Calculated properties

With HSE06-D3(BJ)//r2SCAN+rVV10, we obtain for the reaction O-SiHCl2* + H2O2 → O-SiCl2(OH)* + H2O (oxidant's insertion; following O-H* + SiHCl3 → O-SiHCl2* + HCl; the grafted Si is bonded to one O of the surface) on α-cristobalite SiO2(101) with 4.9 single silanols per nm² (1.63 nm² cell) (remark: not checked against measurements) an adsorption energy before reaction (negative if bound) of -0.69 eV, a reaction energy (from the separated reactants to the separated products) of -4.90 eV, a reaction energy (from the separated reactants to the adsorbed products, before desorption) of -5.03 eV and a desorption energy of the gaseous product of 0.13 eV.
With rev-vdW-DF2//r2SCAN+rVV10, we obtain for the ligand transfer F* + BCl3 → Cl* + BFCl2, which hands Cl to a top Ga atom (originally bonded to 5 F; already with 2 Cl in place of as many F) on fivefold site on the (01-12) surface of GaF3 (2.01 nm² cell) (remark: not checked against measurements) an adsorption energy before reaction (negative if bound) of -0.95 eV.
With rev-vdW-DF2//r2SCAN+rVV10, we obtain for the reaction Si-N-H* + BCl3 → Si-N-BCl2* + HCl (next cycle's ligand exchange; following N-H* + SiCl4 → N-SiCl3* + HCl and then N-SiCl3* + NH3 → N-SiCl2(NH2)* + HCl and then N-SiCl2(NH2)* + NH3 → N-SiCl(NH2)2* + HCl and then N-SiCl(NH2)2* + NH3 → N-Si(NH2)3* + HCl; the grafted Si is bonded to one NH of the surface) on β-Si3N4(0001) with 6.0 NH2 and 6.0 NH per nm² (1.50 nm² cell) (remark: not checked against measurements) an adsorption energy before reaction (negative if bound) of -1.70 eV, a reaction energy (from the separated reactants to the separated products) of -0.59 eV, a reaction energy (from the separated reactants to the separated products, at the best site found) of -0.77 eV, a reaction energy (from the separated reactants to the adsorbed products, before desorption) of -0.87 eV and a desorption energy of the gaseous product of 0.28 eV.
Calculations on the etch step (*Ge)(*Si)(*SiCl)SiCl + Cl(g) → (*Ge)(*SiCl)SiCl2 + *Si• (Cl• breaking the Si-Si back bond; Ge in place of one of the site's Si neighbours) on Cl-terminated Si(100)-(2×1), one Cl per dimer atom (1.18 nm² cell) with HSE06-D3(BJ)//r2SCAN+rVV10 (remark: not checked against measurements; without the halogen atom's spin-orbit coupling) yield an adsorption energy before reaction (negative if bound) of -0.16 eV and a reaction energy (from the separated reactants to the product) of -1.40 eV.